First-principles data

Task: estimate the GGA-PBEsol result for AgC2N3 (space group Pnma) (-3% biaxial strain in the (001) plane) (remark: doubtful).
Answer: hole effective mass mh* harmonically averaged over directions 1.365 m_0

Q: What does DFT-LDA give for rhombohedral Pb₃Nb₂O₈ (space group R3̄m)?
A: The hole effective mass mh* harmonically averaged over directions is 0.891 m_0.

Task: estimate the HSE result for rhombohedral Mg₂ZrSnO₆ (space group R3) (remark: doubtful).
Answer: hole effective mass mh* harmonically averaged over directions 2.008 m_0

Q: What does GGA-PBEsol give for M-gadolinium niobate (+1% [010] uniaxial strain)?
A: The hole effective mass mh* harmonically averaged over directions is 1.609 m_0, the maximum local spin moment is 6.873 μB, the strain energy Es is 0.679 meV/atom and the uniaxial stress (+ tensile, − compressive) is 1.736 GPa.

Task: estimate the MS2 result for hexagonal NaLiB₂C₂ (space group P6̄m2) (+3% strain along the [0001] axis, no transverse cell relaxation).
Answer: hole effective mass mh* harmonically averaged over directions 0.626 m_0

Task: estimate the vdW-DF2 result for monoclinic BaSbO₃ (space group C2/m) (remark: doubtful).
Answer: hole effective mass mh* harmonically averaged over directions 0.743 m_0

Task: estimate the TASK result for CdP2 (space group Pna21) (at 1 GPa).
Answer: hole effective mass mh* harmonically averaged over directions 0.543 m_0

Q: What does revTPSS give for ilmenite-type zinc metatitanate (-1% [0001] uniaxial strain) (remark: doubtful)?
A: The hole effective mass mh* harmonically averaged over directions is 1.416 m_0.

Q: What does TASK give for tetragonal CdSiP₂ (cadmium silicon phosphide) (space group I4̄2d) (biaxially strained by -1.5% in the (001) plane)?
A: The hole effective mass mh* harmonically averaged over directions is 0.342 m_0.
As measured, unstrained CdSiP2 (chalcopyrite, I-42d) has a hole mass of 0.7 m_e.

Q: What does GGA-PBEsol give for delafossite silver indium oxide (biaxially strained by -2% in the (112̄0) plane) (remark: doubtful)?
A: The hole effective mass mh* harmonically averaged over directions is 0.762 m_0.

Task: estimate the GGA-PBEsol result for monoclinic Cd₂Zn₄S₂TeSe₃ (space group Cm).
Answer: hole effective mass mh* harmonically averaged over directions 0.231 m_0

Task: estimate the rVV10 result for C8H19AlCl2N2 (space group P21) (remark: doubtful).
Answer: hole effective mass mh* harmonically averaged over directions 5.699 m_0

Q: What does DFT-LDA give for C2H6O6 (space group P21/c) (at 1.5 GPa)?
A: The hole effective mass mh* harmonically averaged over directions is 1.699 m_0.

Task: estimate the vdW-DF2 result for triclinic BSeS (space group P1̄).
Answer: hole effective mass mh* harmonically averaged over directions 0.913 m_0, isotropic shear modulus μ (Hill approximation) 7.07 GPa, modulus of elasticity (Hill average) 18.10 GPa and polycrystalline Poisson's ratio ν (Hill average) 0.280

Q: What does EV93 give for triclinic C₆H₂₂Br₄N₂Sn (space group P1̄) (pressurized to 1 GPa)?
A: The hole effective mass mh* harmonically averaged over directions is 2.821 m_0.

Task: estimate the r²SCAN result for ε-Bi2O3 (space group Pccn) (-3.6% biaxial strain in the (001) plane).
Answer: hole effective mass mh* harmonically averaged over directions 0.713 m_0, strain energy Es 16.54 meV/atom and direction-averaged in-plane stress σip (positive for tension) -3.955 GPa